Mg3 P3 Y1 (space group P63/mmc)
functional: DFT-r2SCAN
conduction-band density-of-states effective mass: 1.7 mₑ
effective density of states in the conduction band at 300 K: 5.5e+19 cm⁻³
energy separation to the next conduction band: 0.00 eV
mh: 0.70 mₑ
valence band DOS mass: 2.0 mₑ
effective density of states in the valence band at 300 K: 7e+19 cm⁻³